DFT results

When GaEt3 adsorbed on θ-TaN(0001), with a full layer of NH in the places of the next N (molecular adsorption, coverage 1.12 nm⁻²) is calculated with r2SCAN+rVV10 (remark: an idealized termination), the shortest adsorbate-surface Ga(ads)···H(surf) contact (non-bonded) is 2.82 Å.